Simulation summary

Compound	Space group	System	Method	Volume [Å^3/atom]
GaInMgO4	R3m	-	SevenNet-l3i5+D3(BJ) (machine-learned potential)	12
ZnPbTe2	I4/mcm	at 8 GPa	r2SCAN+SOC	25
NiCo3	P2/m	-	MACE-MPA-0 (machine-learned potential)	11
PbGeC2	P-4m2	-	PET-OMat-S (machine-learned potential)	15